Simulation summary

Calculations on CoPd3Ni4 (P4/mmm, #123) with r2SCAN yield an atomic volume of 12.3 A^3/atom. Calculations on ScYO2 (R-3m, #166) with HISS yield an atomic volume of 15.5 A^3/atom.